the gas-phase dissociative electron attachment e⁻ + H2CS → HCS⁻ + H by CCSD(T)//ωB97X-D3(BJ) (remark: not checked against measurements) → 0 K thermochemical threshold energy 3.02 eV
gas-phase electron-impact dissociative ionization MoH₄ + e⁻ → H⁺ + MoH₃ + 2e⁻ by r2SCAN-D4//ωB97X-D3(BJ) (remark: not checked against measurements) → 0 K thermochemical threshold energy 16.10 eV